DFT results

r2SCAN gives K2DyPuO6 in Fm-3m a minimum plutonium–oxygen bond distance d_min of 2.00 Å, a minimum dysprosium–oxygen bond distance d_min of 2.24 Å and a minimum potassium–oxygen bond distance d_min of 3.00 Å.
r2SCAN predicts that MgLi2TeSe4 in Imma, #74 has a minimum magnesium–selenium bond distance d_min of 2.75 Å, a minimum lithium–selenium bond distance d_min of 2.77 Å and a minimum tellurium–selenium bond distance d_min of 2.78 Å.